Task: estimate the HSE result for O vacancy in the vicinity of the a-InGa3Zn2O8/a-HfO2 interface (0.7 Å into the amorphous InGa3Zn2O8 from interface 2, at a site bonded to 1 Ga + 1 Hf + 1 Zn) (remark: one site in one model; one charge is only metastable; the glass itself may hold the carrier; not converged with the cell's size; a lower structure may be missing; this method missed its lab check).
Answer: trap energy ET − EV for the +2/0 transition, with respect to the a-InGa3Zn2O8 valence band 3.26 eV, (+2/0) charge transition level below the CBM of amorphous InGa3Zn2O8 -0.40 eV, trap energy ET − EV for the +2/0 transition, with respect to the a-HfO2 valence band 3.17 eV and (+2/0) charge transition level below the CBM of amorphous HfO2 2.38 eV

Task: estimate the HSE result for near-interfacial V_O defect with one H atom added, a-Al2O3 on a-InGa3Zn2O8 (4.9 Å into the amorphous InGa3Zn2O8 from interface 1) (remark: one site in one model; one charge is only metastable; the glass itself may hold the carrier; the passivant doesn't stay bonded at the defect; includes a wider rearrangement of the stack; its depth differs with its charge; this method missed its lab check).
Answer: trap energy ET − EV for the +3/+2 transition, with respect to the a-InGa3Zn2O8 valence band 3.20 eV